Simulation summary

| crystal | symmetry | experiment | theory | remark | result |
|---|---|---|---|---|---|
| Be2B2O5 | Cmc21 | - | DD-r2SCANH | - | DD-r²SCANH Eg(min. direct) − Eg(fundamental) 0.21 eV |
| KBaPtAs | Pnma | - | r²SCAN | - | average volume per atom 27.4 Å³/atom |
| Sr2Pd3Au3Ga4 | P6/mmm | - | r²SCAN | - | computed band gap 0.00 eV |
| SrSc2F8 | C2/m | - | HSE | - | formation energy per atom -4.10 eV/atom |
| CuCl2 | I4_1/a | - | a test of r2SCAN+rVV10's magnetic order (no splitting calculated) | - | average altermagnetic spin splitting (HSE06) 0.000 eV |
| UB3C3 | Pm-3n | - | r²SCAN | - | average volume per atom 8.2 Å³/atom |
| Sc2Zr3Co13 | P3m1 | - | LDA | the magnetic order is undecided | magnetic moment 0.00 μB per atom |
| Cu2ZnGeSe4 | P-42c | Cu2ZnGeSe4 (phase not stated): band gap = 1.6 eV (direct) | HSE | - | computed band gap 1.04 eV |